Simulation summary

r²SCAN+rVV10 predicts that CH3F on the bare p(2×2)-reconstructed Ge(100) surface with buckled dimers (0.78 intact molecules per nm²) has a shortest bond from adsorbate F to surface Ge of 2.34 Å, a largest change in C-F bond length on adsorption of 0.037 Å and a largest change in C-H bond length on adsorption of -0.005 Å.